DFT results

crystal	space group	case	functional	remark	result
bilayer of H-MoSeTe (Te-Mo-Se from the bottom) on H-MoSeTe (Se-Mo-Te from the bottom) in AbA BaB stacking	-	atomic planes listed from the bottom, A/B/C for anions and a/b/c for cations	optB86b-vdW	not checked against measurements; sensitive to the choice of valence shells	perpendicular distance between facing atomic planes of neighbouring layers 3.461 angstrom
free-standing (010)-cut slab of Pbca TiO2 (brookite) containing 6 layers of metal atoms	-	orientation given for a 9.2 × 5.4 × 5.1 Å bulk cell, each surface carrying 5 adsorbed H2O per 47 Å²	one-shot HSE06 on r2SCAN+rVV10 orbitals and geometries	not checked against measurements; some molecules are loosely bound and turn easily; sensitive to the arrangement of H	ionization energy shift with respect to the bare film (referenced to the bulk band edge, average of both faces) -0.33 eV
In-Ga-Zn oxide (amorphous, 2:1:3 metal atomic ratio)	-	In atom (with a share of the trapped electrons; neighbours O at 2.15, 2.24, 2.32 and 2.34 Å; nearest metal In at 3.35 Å; 1.91 Å from the defect) at an O vacancy (charge 0; the missing O was bonded to 3 In and 1 Zn; nearest metals In at 1.9 Å, Zn at 2.3 Å, In at 2.4 Å, In at 2.5 Å and Zn at 2.8 Å)	LAK ΔSCF on r2SCAN geometries	not checked against measurements; a learned potential made the glass; it may ionize in a larger cell	ΔBE(In 3d) relative to the In mean in the defect-free film -0.73 eV
saturated GaN(10-10) with one Ga–NH2 bond per topmost Ga and one N–H bond per topmost N	-	band of the bend of NH bonded to three Ga (the lower in wavenumber of 2 such; one mode per cell) at the reacting site before the step N-H* + SiMe3(NMe2) → N-SiMe3* + HNMe2, 1.0 nm² surface cell	rev-vdW-DF2	not checked against measurements	absolute IR intensity A per cell (E-field perpendicular to the surface) 0.1 km/mol
amorphous In-Zn oxide (In:Zn = 1:1)	-	18 O atoms (those within 4 Å of the defect) at an O vacancy with one H 2.3 Å away (charge -1; as H on metal; the missing O was bonded to 1 In and 3 Zn; the metals nearest to the vacant site are In at 1.9 Å, Zn at 2.0 Å, Zn at 2.2 Å, Zn at 2.2 Å and In at 3.0 Å)	r2SCAN	not checked against measurements; a learned potential made the glass; it may ionize in a larger cell; metals trap two of the electrons, and in HSE06 such forms are almost never as stable as charge +1; without the cell's charged background, about 0.2 eV higher per unit of positive charge	average initial-state O 1s core-level binding energy shift relative to the same atoms in the defect-free structure -0.07 eV
hydroxylated (101) surface of α-cristobalite SiO2, 4.9 OH nm⁻², all single silanols	-	reaction O-Mn(C5H5)* + NH3 → O-Mn(NH2)* + CpH (co-reactant's ligand exchange; following O-H* + MnCp2 → O-Mn(C5H5)* + CpH; the grafted Mn is bonded to one O and one OH of the surface), 1.63 nm² supercell	r2SCAN+rVV10	not checked against measurements; the reference surface isn't in its lowest form	adsorption energy of the reactant before it reacts (negative values mean binding) -0.99 eV; reaction energy ΔE, separated reactants → separated products 0.51 eV; E_rxn with the gaseous product still adsorbed, relative to the separated reactants -0.19 eV; energy of desorption of the gaseous product 0.70 eV
SrTiO3 in the cubic Pm-3m structure with 6.25% of the Ti atoms replaced by Sb (1.0×10²¹ cm⁻³)	-	neutral dopants in a periodic supercell, undoped r2SCAN lattice parameters	r2SCAN	the same calculation in HSE06 missed its lab check; forms that distort the whole host were lower	SOC-induced change in the optical effective mass (undoped host, rigid-band approximation, same electron concentration) 1 %
theta-Al2O3	C2/m	Hf on Al's site next to a vacancy of Al, charge -1, spin 1/2, on the Al site with 4 O at a mean 1.77 Å and the Al site with 6 O at a mean 1.93 Å, about Cs symmetry, nucleus: Al with 6 O at 1.84 to 2.05 Å, 1.89 Å from the atom with the most spin, mean of 2 alike	HSE06	the isotropic part lacks core polarization	principal ²⁷Al hyperfine coupling of smallest magnitude -22.0 MHz; intermediate-magnitude principal component of A(²⁷Al) -25.5 MHz; ²⁷Al principal hyperfine constant A_ii (largest in magnitude) -25.7 MHz
the first transition state in the aqueous cleavage of the Si-Cl bond of Si(SiH3)3-Cl (a cluster model of silicon after a halogen's etch) by HF	-	4 further explicit waters, etchant at 1 mol/L, associative path; at this point: Si-F forms and H transfer	ωB97M-V/SMD//B3LYP-D4	-	Si(central)–Cl(leaving) Wiberg index 0.68; IAO partial charge of the central Si 0.27 e; IAO-derived partial atomic charge on the Cl being displaced -0.47 e; Si-F Wiberg bond order (forming bond) 0.12
In-Ga-Zn oxide (amorphous, 2:1:2 metal atomic ratio)	-	O atom (bonded to 1 In, 1 Ga and 2 Zn; 2.84 Å from the defect) at an O vacancy (charge 0; the missing O was bonded to 1 Ga and 3 Zn; nearest metals Zn at 1.2 Å, Ga at 1.9 Å, Zn at 2.3 Å, Zn at 2.6 Å and Zn at 3.6 Å)	r2SCAN	not checked against measurements; a learned potential made the glass; with the core hole its sign may differ	initial-state O 1s core-level binding energy shift relative to the O average in the defect-free film -0.14 eV; O 1s BE shift (initial state only, same atom, defective minus pristine) 0.35 eV
clean Co(0001)	-	O atom (bonded to H and O, and to Co of the surface) of intact adsorbed H2O2, adsorption density 1.19 nm⁻²	PBEsol ΔSCF on r2SCAN+rVV10 geometries	at best metastable, as a reacted form is lower	O 1s core-level binding energy (CLBE, Fermi-level reference, aligned to one measured peak) 532.90 eV
the gas-phase dissociation La(OH)(OiPr)2 → La(OiPr)2 + OH	-	-	r2SCAN-D4//ωB97X-D3(BJ)	not checked against measurements	D_0 4.94 eV